Computed values

With r2SCAN+rVV10, we obtain for the etch step (*Ge)2GeCl2 + HCl(g) → (*Ge)GeCl3 + *GeH (HCl breaking the Ge-Ge back bond; once the site has reacted with 1 HCl) on Ge(111), with one H on each top Ge atom (1.25 nm² cell) a Ge–Cl distance of the newly created bond at the product geometry of 2.19 Å and a Ge–H distance of the newly created bond at the product geometry of 1.53 Å.